Calculated properties

Calculations on ordered Sn0.25Ge0.375Si0.375 (R3m, no. 160) with SevenNet-0 (machine-learned potential) yield a GH of 14.57 GPa, a Hill Young's modulus EH of 40.06 GPa, an elastic stiffness constant C11 of 75.14 GPa, an elastic stiffness constant C12 of 42.66 GPa, an elastic stiffness constant C13 of 40.27 GPa and an elastic stiffness constant C33 of 85.05 GPa. Calculations on LiInS2 (P-3m1) with SevenNet-0 (machine-learned potential) yield a GH of 15.25 GPa, a Hill Young's modulus EH of 40.66 GPa, an elastic stiffness constant C11 of 89.55 GPa, an elastic stiffness constant C12 of 44.80 GPa, an elastic stiffness constant C13 of 11.35 GPa and an elastic stiffness constant C33 of 65.93 GPa. Calculations on Ge3Al5 (Cmmm, no. 65) with PET-OMAD-S (machine-learned potential) yield a GH of 11.03 GPa, a Hill Young's modulus EH of 31.48 GPa, a Poisson's ratio νH in the Hill approximation of 0.426, an aggregate compressional wave velocity VP of 4.460 km/s, a transverse acoustic velocity vT in polycrystalline form of 1.598 km/s and a ΘD (elastic) of 210.4 K. Calculations on W6IrNi (Pm-3) with MACE-MPA-0 (machine-learned potential) yield a GH of 114.5 GPa, a Hill Young's modulus EH of 307.5 GPa, an elastic stiffness constant C11 of 521.5 GPa, an elastic stiffness constant C12 of 228.3 GPa, an elastic stiffness constant C44 of 96.97 GPa and a Poisson's ratio νH in the Hill approximation of 0.343. Calculations on Al3GaN3P (Amm2, no. 38) with DFT-PBEsol yield a GH of 79.81 GPa, a Hill Young's modulus EH of 203.2 GPa, a Poisson's ratio νH in the Hill approximation of 0.273, a Vickers hardness HV from an empirical formula of 12.05 GPa, an aggregate compressional wave velocity VP of 8.380 km/s and a transverse acoustic velocity vT in polycrystalline form of 4.682 km/s. With GFN1-xTB (tight binding), we obtain for SnGeSi4 (Imm2, no. 44) a GH of 34.10 GPa, a Hill Young's modulus EH of 89.32 GPa, a Poisson's ratio νH in the Hill approximation of 0.310, a Vickers hardness HV from an empirical formula of 5.149 GPa, an aggregate compressional wave velocity VP of 5.926 km/s and a transverse acoustic velocity vT in polycrystalline form of 3.111 km/s. Calculations on In2TaTi3 (P4/mmm, no. 123) with PET-MAD-S 1.6 (machine-learned potential) yield a GH of 29.27 GPa, a Hill Young's modulus EH of 79.93 GPa, an elastic stiffness constant C11 of 115.8 GPa, an elastic stiffness constant C12 of 106.3 GPa, an elastic stiffness constant C13 of 79.04 GPa and an elastic stiffness constant C33 of 131.1 GPa. Calculations on Cd3CaO4 (Pmmm, no. 47) with MACE-MPA-0 (machine-learned potential) yield a GH of 46.14 GPa, a Hill Young's modulus EH of 121.7 GPa, a Poisson's ratio νH in the Hill approximation of 0.319, an aggregate compressional wave velocity VP of 5.100 km/s, a transverse acoustic velocity vT in polycrystalline form of 2.627 km/s and a ΘD (elastic) of 366.0 K. With PET-OMAD-S (machine-learned potential), we obtain for AuGaSiSe4 (I-4) a GH of 19.58 GPa, a Hill Young's modulus EH of 50.37 GPa, an elastic stiffness constant C11 of 55.12 GPa, an elastic stiffness constant C12 of 23.21 GPa, an elastic stiffness constant C13 of 34.82 GPa and an elastic stiffness constant C33 of 63.54 GPa. Calculations on Sc2RuAl (Fm-3m) with PET-OMAD-S (machine-learned potential) yield a GH of 38.63 GPa, a Hill Young's modulus EH of 104.0 GPa, an elastic stiffness constant C11 of 146.0 GPa, an elastic stiffness constant C12 of 96.65 GPa, an elastic stiffness constant C44 of 52.18 GPa and a Poisson's ratio νH in the Hill approximation of 0.347. With PET-OMAD-S (machine-learned potential), we obtain for AgPdTi6 (Pm-3, no. 200) a GH of 56.65 GPa, a Hill Young's modulus EH of 147.8 GPa, an elastic stiffness constant C11 of 208.1 GPa, an elastic stiffness constant C12 of 84.59 GPa, an elastic stiffness constant C44 of 53.49 GPa and a Poisson's ratio νH in the Hill approximation of 0.304. Calculations on K3ZnF6 (P-1) with PET-MAD-S 1.6 (machine-learned potential) yield a GH of 12.72 GPa, a Hill Young's modulus EH of 34.56 GPa, a Poisson's ratio νH in the Hill approximation of 0.358, an aggregate compressional wave velocity VP of 4.344 km/s, a transverse acoustic velocity vT in polycrystalline form of 2.043 km/s and a ΘD (elastic) of 270.8 K. With rVV10, we obtain for MnZn2I6 (P-31m, no. 162) a GH of 9.43 GPa, a Hill Young's modulus EH of 24.83 GPa, an elastic stiffness constant C11 of 49.05 GPa, an elastic stiffness constant C12 of 23.01 GPa, an elastic stiffness constant C13 of 10.38 GPa and an elastic stiffness constant C33 of 28.91 GPa. Calculations on Sn4C3Ge (I-42m, no. 121) with PET-MAD-S 1.6 (machine-learned potential) yield a GH of 55.59 GPa, a Hill Young's modulus EH of 140.7 GPa, an elastic stiffness constant C11 of 150.3 GPa, an elastic stiffness constant C12 of 73.37 GPa, an elastic stiffness constant C13 of 76.47 GPa and an elastic stiffness constant C33 of 145.7 GPa. With HSE06+D3(BJ), we obtain for HfZrS2Te2 (Cm) a GH of 27.01 GPa, a Hill Young's modulus EH of 65.48 GPa and a Poisson's ratio νH in the Hill approximation of 0.212. Calculations on Cu2HgGeTeS2Se (Cm) with PET-MAD-S 1.6 (machine-learned potential) yield a GH of 22.93 GPa, a Hill Young's modulus EH of 60.95 GPa, a highest Gamma-point phonon wavenumber of the calculated cell of 309.6 cm-1, an enthalpy of mixing ΔH_mix from the Cm end members Cu2HgGeS3Se and Cu2HgGeTe3Se of 22.96 meV per atom, a Poisson's ratio νH in the Hill approximation of 0.329 and an aggregate compressional wave velocity VP of 3.839 km/s. Calculations on ordered InP0.75As0.25 (P3m1, no. 156) with PET-MAD-S 1.6 (machine-learned potential) yield a GH of 28.73 GPa, a Hill Young's modulus EH of 74.77 GPa, an elastic stiffness constant C11 of 103.6 GPa, an elastic stiffness constant C12 of 47.90 GPa, an elastic stiffness constant C13 of 34.30 GPa and an elastic stiffness constant C33 of 124.0 GPa. With PET-MAD-S 1.6 (machine-learned potential), we obtain for ordered ZnS0.6Se0.2Te0.2 (Imm2, no. 44) a GH of 31.46 GPa, a Hill Young's modulus EH of 81.36 GPa, a Poisson's ratio νH in the Hill approximation of 0.293, an aggregate compressional wave velocity VP of 4.741 km/s, a transverse acoustic velocity vT in polycrystalline form of 2.565 km/s and a ΘD (elastic) of 304.8 K. Calculations on Ga2AgCuBr8 (C2, no. 5) with DFT-PBEsol yield a GH of 4.61 GPa, a Hill Young's modulus EH of 11.49 GPa, a highest Gamma-point phonon wavenumber of the calculated cell of 272.0 cm-1, an enthalpy of mixing ΔH_mix from the I-4 end members CuGaBr4 and AgGaBr4 of 1.460 meV per atom, a Poisson's ratio νH in the Hill approximation of 0.247 and an aggregate compressional wave velocity VP of 1.793 km/s. With PET-MAD-S 1.6 (machine-learned potential), we obtain for ordered ZnS0.25Se0.25Te0.5 (P-42m, no. 111) a GH of 27.15 GPa, a Hill Young's modulus EH of 69.97 GPa, an elastic stiffness constant C11 of 78.81 GPa, an elastic stiffness constant C12 of 43.36 GPa, an elastic stiffness constant C13 of 43.80 GPa and an elastic stiffness constant C33 of 77.49 GPa. With PET-OMAD-S (machine-learned potential), we obtain for Nb2PtPd3 (Pmm2) a GH of 86.74 GPa, a Hill Young's modulus EH of 229.0 GPa, a Poisson's ratio νH in the Hill approximation of 0.320, an aggregate compressional wave velocity VP of 5.092 km/s, a transverse acoustic velocity vT in polycrystalline form of 2.619 km/s and a ΘD (elastic) of 351.6 K. Calculations on Co5Cr (P-62m, no. 189) with SevenNet-l3i5 (machine-learned potential) yield a GH of 72.62 GPa, a Hill Young's modulus EH of 190.6 GPa, an elastic stiffness constant C11 of 254.8 GPa, an elastic stiffness constant C12 of 130.5 GPa, an elastic stiffness constant C13 of 104.2 GPa and an elastic stiffness constant C33 of 340.8 GPa. With MACE-MPA-0 (machine-learned potential), we obtain for Ti3MoSi2 (Fmm2) a GH of 93.18 GPa, a Hill Young's modulus EH of 239.7 GPa, a Poisson's ratio νH in the Hill approximation of 0.286, an aggregate compressional wave velocity VP of 7.553 km/s, a transverse acoustic velocity vT in polycrystalline form of 4.135 km/s and a ΘD (elastic) of 556.4 K. With DFT-PBEsol, we obtain for Fe2SrO6 (P-31m, no. 162) (remark: not the ground state) a GH of 47.67 GPa, a Hill Young's modulus EH of 125.5 GPa, an elastic stiffness constant C11 of 217.5 GPa, an elastic stiffness constant C12 of 97.61 GPa, an elastic stiffness constant C13 of 71.58 GPa and an elastic stiffness constant C33 of 140.2 GPa. Calculations on Li2Ga2SeS3 (C2) with SevenNet-0 (machine-learned potential) yield a GH of 18.03 GPa, a Hill Young's modulus EH of 46.40 GPa, a highest Gamma-point phonon wavenumber of the calculated cell of 318.9 cm-1, an enthalpy of mixing ΔH_mix from the I-42d end members LiGaS2 and LiGaSe2 of 3.037 meV per atom, a Poisson's ratio νH in the Hill approximation of 0.287 and an aggregate compressional wave velocity VP of 4.346 km/s. Calculations on Ga2MgSeSTe2 (P1, no. 1) with MACE-MPA-0 (machine-learned potential) yield a GH of 16.22 GPa, a Hill Young's modulus EH of 41.64 GPa, a highest Gamma-point phonon wavenumber of the calculated cell of 296.1 cm-1, an enthalpy of mixing ΔH_mix from the C2 end members MgGa2S2Te2 and MgGa2Se2Te2 of 1.926 meV per atom, a Poisson's ratio νH in the Hill approximation of 0.283 and an aggregate compressional wave velocity VP of 3.525 km/s. Calculations on ordered Mg0.5Zn0.5Se0.25Te0.75 (Cm, no. 8) with MACE-MPA-0 (machine-learned potential) yield a GH of 16.96 GPa, a Hill Young's modulus EH of 44.85 GPa, a Poisson's ratio νH in the Hill approximation of 0.322, an aggregate compressional wave velocity VP of 3.838 km/s, a transverse acoustic velocity vT in polycrystalline form of 1.967 km/s and a ΘD (elastic) of 210.3 K. With GFN1-xTB (tight binding), we obtain for B3N2P (I-4m2, no. 119) a GH of 231.2 GPa, a Hill Young's modulus EH of 542.7 GPa, an elastic stiffness constant C11 of 621.2 GPa, an elastic stiffness constant C12 of 54.84 GPa and an elastic stiffness constant C13 of 151.3 GPa. With PET-OMat-S (machine-learned potential), we obtain for CuNi2Co (R-3m, no. 166) a GH of 81.59 GPa, a Hill Young's modulus EH of 212.8 GPa, an elastic stiffness constant C11 of 322.8 GPa, an elastic stiffness constant C12 of 124.9 GPa, an elastic stiffness constant C13 of 99.59 GPa and an elastic stiffness constant C33 of 337.3 GPa. Calculations on LiSi2Sb3 (Imm2) with SevenNet-l3i5 (machine-learned potential) yield a GH of 10.95 GPa, a Hill Young's modulus EH of 30.05 GPa, a Poisson's ratio νH in the Hill approximation of 0.371, an aggregate compressional wave velocity VP of 3.543 km/s, a transverse acoustic velocity vT in polycrystalline form of 1.603 km/s and a ΘD (elastic) of 177.6 K. With MACE-MPA-0 (machine-learned potential), we obtain for TiZrOSe (P-6m2, no. 187) a GH of 62.62 GPa, a Hill Young's modulus EH of 165.9 GPa, an elastic stiffness constant C11 of 208.4 GPa, an elastic stiffness constant C12 of 114.5 GPa, an elastic stiffness constant C13 of 132.0 GPa and an elastic stiffness constant C33 of 264.4 GPa. With PET-OMat-S+D3(BJ) (machine-learned potential), we obtain for Hg3SSe2 (Cmc2_1, no. 36) a GH of 13.06 GPa, a Hill Young's modulus EH of 36.00 GPa, a Poisson's ratio νH in the Hill approximation of 0.379, an aggregate compressional wave velocity VP of 2.940 km/s, a transverse acoustic velocity vT in polycrystalline form of 1.299 km/s and a ΘD (elastic) of 143.2 K.